First-principles data

cesium silver bismuth bromide double perovskite | r2SCAN+rVV10, averaged at 300 K | average hole effective mass: 0.41 m_e
wurtz-stannite Ag<sub>2</sub>CdGeS<sub>4</sub> | r2SCAN+rVV10, averaged at 300 K | average hole effective mass: 0.86 m_e
monoclinic HfSnO<sub>4</sub> (space group P2/c) | r2SCAN+rVV10, averaged at 300 K | average hole effective mass: 2.76 m_e
BaGe2O5 (space group C2/c) | r2SCAN, averaged at 300 K, over all directions | average hole effective mass: 5.77 m_e